Computed values

Measurements on Co2SiO4 (γ (spinel), Fd-3m) at ambient pressure find a = 8.139 Å (296 K, X-ray diffraction) and a density of 5.173 g/cm³ (296 K, X-ray diffraction).
Q: What does GGA-PBE give for γ-dicobalt silicate (under 12 GPa)?
A: The a-axis lattice constant is 8.014 angstrom, the density ρ is 5.419 g/cm^3, the nearest-neighbor distance averaged over all atoms is 1.761 angstrom, the shortest Si–neighbor distance in the first coordination shell is 1.642 angstrom, the maximum distance from Si to its first-shell neighbors is 1.642 angstrom and the (V − V0)/V0 is -5.183 %.

In the lab, Mg2Sn (Fm-3m) at ambient pressure shows a density of 3.591 g/cm³. In the lab, Mg2Sn (fluorite type (C1), Fm-3m) at ambient pressure shows a = 6.777 Å.
Q: What does r²SCAN give for antifluorite Mg2Sn (Fm-3m) (at 4 GPa)?
A: The a-axis lattice constant is 6.587 angstrom, the density ρ is 3.889 g/cm^3, the nearest-neighbor distance averaged over all atoms is 2.852 angstrom, the shortest Sn–neighbor distance in the first coordination shell is 2.852 angstrom, the maximum distance from Sn to its first-shell neighbors is 2.852 angstrom and the (V − V0)/V0 is -7.085 %.

Q: What does GGA-PBEsol give for Cd₃HgSTe₃ (Pm)?
A: The a-axis lattice constant is 7.320 angstrom, the length of lattice vector b is 4.467 angstrom, the unit-cell parameter c is 7.729 angstrom, the density ρ is 6.260 g/cm^3, the nearest-neighbor distance averaged over all atoms is 2.663 angstrom and the interaxial angle β in the conventional cell is 90.17 degrees.

Task: estimate the GGA-PBEsol result for InAlO₃ (P6₃/mmc) (under 1.5 GPa).
Answer: a-axis lattice constant 3.248 angstrom, unit-cell parameter c 11.88 angstrom, density ρ 5.810 g/cm^3, nearest-neighbor distance averaged over all atoms 1.935 angstrom, shortest O–neighbor distance in the first coordination shell 1.875 angstrom and maximum distance from O to its first-shell neighbors 1.879 angstrom